Computed values

Crystal, Symmetry, Theory, "Bandgap difference (lowest direct − fundamental, DD-r2SCANH) [eV]"
Sc2Ge2O7, "Fd-3m, cubic", DD-r2SCANH with spin-orbit coupling, 0.11
BaCdGeTe4, "Ama2, orthorhombic", DD-r2SCANH with spin-orbit coupling, 0.18